DFT results

With r2SCAN+rVV10//rev-vdW-DF2, we obtain for Ir(C2H4) adsorbed on Ir(211) (remark: the same calculation in rev-vdW-DF2 missed its lab check) a formation energy (against Ir(s), CH4(g) and H2(g)) of 0.80 eV.
Calculations on cyclo-C(CCH3)CHCH(O)CHCH adsorbed on Ru(10-11) with RPBE//rev-vdW-DF2 (remark: the same calculation in rev-vdW-DF2 missed its lab check) yield a formation energy (against CH4(g), H2O(g) and H2(g)) of 8.41 eV.
With rev-vdW-DF2, we obtain for CH3CO on CH3C-precovered Rh(111) (6.0 CH3C/nm²) (in-plane cell area 1.01 nm²) (remark: this method missed its lab check on clean surfaces) a formation energy (against CH4(g), H2O(g) and H2(g)) of 1.68 eV and a change in adsorption energy from the clean surface (positive if weaker) of 0.25 eV.
Calculations on low-density amorphous InGaZnO4 (5.24 g/cm³) with an O vacancy (averaged over sites, Fermi level at E_C, chemical potential from ½O2) with DD-PBE0 (remark: a learned potential made the glass; not checked against measurements) yield a formation energy (charge +2) of 4.98 eV and a formation energy (charge 0) of 3.56 eV.
Calculations on surface-bound CH2CH on (10-11)-oriented hexagonal MoSi2 with silicon termination with r2SCAN+rVV10//rev-vdW-DF2 (remark: the same calculation in rev-vdW-DF2 missed its lab check) yield a formation energy (against CH4(g) and H2(g)) of 1.62 eV.
Calculations on SiH3* on Br-precovered Mo(110), 3.6 Br nm⁻² (in-plane cell area 1.12 nm²) with RPBE//rev-vdW-DF2 (remark: the same calculation in rev-vdW-DF2 missed its lab check on clean surfaces; an adsorbed state may be short-lived) yield a formation energy (against SiH4(g) and H2(g)) of -1.40 eV and a change in adsorption energy from the clean surface (positive if weaker) of 0.21 eV.
Calculations on F_i in a-In-Ga-O (In:Ga = 1:1) (fluoride site at q = -1, bond lengths F–Ga 1.99 Å and F–In 2.11 Å, E_F at the CBM, referenced to ½F2) with r²SCAN (remark: a learned potential made the glass; not checked against measurements; one site in one model) yield a formation energy (charge -1) of -3.04 eV.
With HSE06 (relaxed in HSE06), we obtain for N occupying the oxygen site in amorphous 1:4:1 In-Ga-Zn oxide (O site whose first shell was Ga (1.85, 1.90, 2.13 Å) and Zn (2.20 Å), electron chemical potential at the CBM, atomic chemical potentials set by ½N2 and ½O2) (remark: a learned potential made the glass; not checked against measurements, and a related check on crystals missed; one site in one model; includes a lasting rearrangement of the glass) a formation energy (charge +1) of 5.32 eV.
With optB88-vdW//rev-vdW-DF2, we obtain for SiHI2 adsorbed on Co/Si-terminated CoSi(100) (remark: the same calculation in rev-vdW-DF2 missed its lab check) a formation energy (against HI(g), SiH4(g) and H2(g)) of -3.66 eV.